HSE06 predicts that Ba2GaTaO6 (space group Fm-3m) has a computed smallest direct band-gap energy E_g,dir of 5.58 eV, a crystallographic density D_x of 7.91 g/cm³ and an energy above the convex hull of competing phases of 6 meV/atom.